First-principles data

an extra La atom in amorphous W50Si20N30, relaxed from the largest voids, mean over sites by DFT (r2SCAN) (remark: this method missed its lab check; a learned potential made the glass; other atoms move most in some hops; some hops end in hardly any well; single hops understate the barrier to diffusion) → barrier of the easiest single hop 3.23 eV, solution energy at the easiest hop's saddle (against bulk La) 1.57 eV
an extra B atom in amorphous Ru70Ta30, relaxed from the largest voids, mean over sites by PBEsol on r2SCAN geometries (remark: the same calculation in r2SCAN missed its lab check; a learned potential made the glass; single hops understate the barrier to diffusion) → barrier of the easiest single hop 1.13 eV
excess La atom in non-crystalline Ti47N33O20, seeded in the largest open-volume sites and relaxed, site-averaged by DFT (r2SCAN) (remark: this method missed its lab check; a learned potential made the glass; other atoms move most in some hops; the glass settled further at some sites; single hops understate the barrier to diffusion) → barrier of the easiest single hop 1.72 eV, solution energy at the easiest hop's saddle (against bulk La) 0.63 eV
an extra Sb atom in amorphous Ru72B28, relaxed from the largest voids, mean over sites by PBEsol on r2SCAN geometries (remark: the same calculation in r2SCAN missed its lab check; a learned potential made the glass; other atoms move most in some hops; single hops understate the barrier to diffusion) → barrier of the easiest single hop 1.90 eV
excess Ti atom in non-crystalline Ni55W45, seeded in the largest open-volume sites and relaxed, site-averaged by DFT (r2SCAN) (remark: this method missed its lab check; a learned potential made the glass; single hops understate the barrier to diffusion) → barrier of the easiest single hop 2.59 eV
excess Mg atom in non-crystalline WSi2, seeded in the largest open-volume sites and relaxed, site-averaged by RPBE on r2SCAN geometries (remark: the same calculation in r2SCAN missed its lab check; a learned potential made the glass; other atoms move most in some hops; single hops understate the barrier to diffusion) → barrier of the easiest single hop 1.07 eV, solution energy at the easiest hop's saddle (against bulk Mg) 1.14 eV
excess Nb atom in non-crystalline Ru50Ti50, seeded in the largest open-volume sites and relaxed, site-averaged by RPBE on r2SCAN geometries (remark: the same calculation in r2SCAN missed its lab check; a learned potential made the glass; single hops understate the barrier to diffusion) → barrier of the easiest single hop 1.22 eV
an extra Y atom in amorphous Ti38B25N37, relaxed from the largest voids, mean over sites by RPBE on r2SCAN geometries (remark: the same calculation in r2SCAN missed its lab check; a learned potential made the glass; other atoms move most in some hops; single hops understate the barrier to diffusion) → barrier of the easiest single hop 2.71 eV, solution energy at the easiest hop's saddle (against bulk Y) 1.80 eV
excess Re atom in non-crystalline Ta40W35Si25, seeded in the largest open-volume sites and relaxed, site-averaged by DFT (r2SCAN) (remark: this method missed its lab check; a learned potential made the glass; some hops end in hardly any well; other atoms move most in some hops; the glass settled further at some sites; single hops understate the barrier to diffusion) → barrier of the easiest single hop 1.30 eV, solution energy at the easiest hop's saddle (against bulk Re) 2.06 eV
excess Ti atom in non-crystalline W64B20N16, seeded in the largest open-volume sites and relaxed, site-averaged by PBEsol on r2SCAN geometries (remark: the same calculation in r2SCAN missed its lab check; a learned potential made the glass; the glass settled further at some sites; some hops don't start from their lowest state; single hops understate the barrier to diffusion) → barrier of the easiest single hop 2.35 eV, solution energy at the easiest hop's saddle (against bulk Ti) 1.22 eV
excess Sn atom in non-crystalline Pd80Si20, seeded in the largest open-volume sites and relaxed, site-averaged by RPBE on r2SCAN geometries (remark: the same calculation in r2SCAN missed its lab check; a learned potential made the glass; single hops understate the barrier to diffusion) → barrier of the easiest single hop 0.93 eV
excess Sb atom in non-crystalline Ti38B25N37, seeded in the largest open-volume sites and relaxed, site-averaged by RPBE on r2SCAN geometries (remark: the same calculation in r2SCAN missed its lab check; a learned potential made the glass; some hops don't start from their lowest state; single hops understate the barrier to diffusion) → barrier of the easiest single hop 1.45 eV, solution energy at the easiest hop's saddle (against bulk Sb) 3.71 eV
excess Ge atom in non-crystalline Ta50N32O18, seeded in the largest open-volume sites and relaxed, site-averaged by PBEsol on r2SCAN geometries (remark: the same calculation in r2SCAN missed its lab check; a learned potential made the glass; single hops understate the barrier to diffusion) → barrier of the easiest single hop 1.87 eV, solution energy at the easiest hop's saddle (against bulk Ge) 2.44 eV
excess Mg atom in non-crystalline Ta39Al14N47, seeded in the largest open-volume sites and relaxed, site-averaged by DFT (r2SCAN) (remark: this method missed its lab check; a learned potential made the glass; single hops understate the barrier to diffusion) → barrier of the easiest single hop 1.45 eV, solution energy at the easiest hop's saddle (against bulk Mg) 2.21 eV